DFT (r2SCAN) gives 3R-NbSe2 (R3m) a contrast of the reflectance between polarisations at 633 nm of 5 points.
r2SCAN+rVV10 gives AgZn2InS4 (#82) a volume of 22 Å³/atom.
r2SCAN+rVV10 gives C36 MgNi2 (P63/mmc) (wavelength: 1000, thickness: 10) a least plasma energy over polarisations of 2.27 eV, a ratio of the second-greatest to the greatest of the three principal plasma energies of 1, a reflectance at 1000 nm of 72 %, a plasmonic quality −ε1/ε2 at 1000 nm of 0.50, a lightness L* of 83 and a redness a* of 0.00.
hybrid DFT (HSE06) predicts that ZrSnO4 (#65) has a theoretical band gap of 3.9 eV.